DFT results

With rev-vdW-DF2, we obtain for Cp adsorbed on Mo(110) a minimum bond length from adsorbed-species carbon to surface molybdenum of 2.24 Å and a maximum C–C bond distance in the adsorbate of 1.50 Å.